First-principles data

## GaAlO3 (R3c), (11-20) surface, 7.3 Å film
GGA-PBEsol results
ionization energy: 7.1 eV

## Cd2HgS2Te (P3m1), (11-20) surface, 4.3 Å film
HSEsol results
ionization energy: 6.2 eV

## ZrSiN2O (010) (No. 9), 8.6 Å thick film
GGA-PBE results
ionization energy: 6.0 eV

## AgCuAl2O4 (11-20) (No. 187), 5.8 Å thick film
vdW-DF-cx results
ionization energy: 5.0 eV

## MgO (001), 10.5 Å thick film
PBE0@PBE results
ionization energy: 6.9 eV
measured: MgO (Fm-3m): ionisation energy 9.1 eV (UPS)

## O3-NaCoO2 (11-20) (No. 166), 5.8 Å thick film
r²SCAN results
ionization energy: 3.6 eV

## NaLaTi2O6 (I-42m), (100) surface, 5.5 Å film
PBEsol+U results
ionization energy: 5.4 eV

## WMoS4 (No. 59), atomically thin sheet, thickness of 2 layers
LDA results
ionization energy: 5.4 eV

## B1 MgSe (110), 7.8 Å thick film
HSE results
ionization energy: 5.7 eV

## ZrO2 (100) (No. 29), 10.6 Å thick film
GGA-PBE results
ionization energy: 7.1 eV

## GaAlNP (11-20) (No. 160), 8.6 Å thick film
GGA-PBEsol results
ionization energy: 4.7 eV

## AlInO3 (11-20) (No. 161), 7.8 Å thick film
PBE+D3(BJ) results
ionization energy: 6.7 eV

## Lu2YN3 (010) (No. 71), 4.8 Å thick film
HSE results
ionization energy: 3.4 eV

## WMoSe4 (No. 59), atomically thin sheet, thickness of 5 layers
HSE06@PBE results
ionization energy: 5.0 eV

## C (111) (No. 227), slab thickness 16.4 Å, H-passivated
GGA-PBE results
ionization energy: 3.4 eV

## In2O3 (110) (No. 12), 9.5 Å thick film
GGA-PBEsol results
ionization energy: 6.0 eV
measured: In2O3 (Ia-3): ionisation energy 8.15 eV